Calculated properties

HSE06 with spin–orbit coupling run on Ba₂SiP₂ in P2₁/c finished: undoped conductivity over relaxation time (600 K) = 0.0019 ×10¹⁸ per Ω m s, undoped conductivity over relaxation time (900 K) = 0.048 ×10¹⁸ per Ω m s